DFT results

InGa3P4 (Pmm2) | r²SCAN+D4 | static permittivity: 11.7
lithium oxide (Li2O) (Pnma, no. 62), +2.4% biaxial strain parallel to (001) | DFT-r2SCAN | static permittivity: 17.3 [observed: unstrained Li2O (Fm-3m): static permittivity = 6 (at 7-15 GHz, before irradiation, microwave cavity perturbation)]